Simulation summary

PBEsol (partly with r²SCAN force constants) + T-matrix and Boltzmann transport gives the arsenic interstitial (As_i) in diamond (C) (net charge: +1, unpaired electrons: 2, free-carrier scattering omitted) (remark: the same calculation in r2SCAN missed its lab check on dopants that give free carriers; leaves out scattering by the defect's spin or reorientation; rough, as it's largely extrapolated to long waves; from a small supercell, whose images affect the defect strongly) a κ_lat(300 K) at a defect concentration of 1×10²¹ cm⁻³ of 112 W/m-K.

PBEsol (partly with r²SCAN force constants) + T-matrix and Boltzmann transport predicts that calcium substituting for gallium (Ca_Ga) in ZnInGaO4 in R3m, rhombohedral (ordered host, defect charge -1, defect density 1E20/cm³, carrier scattering of phonons omitted, direction-averaged) (remark: the same calculation in r2SCAN missed its lab check on dopants that give free carriers; the defect's scattering is probably a little low; the real, disordered material conducts heat much less well) has a LTC at room temperature with the defect modelled solely by changes in interatomic force constants of 20.5 W/m-K.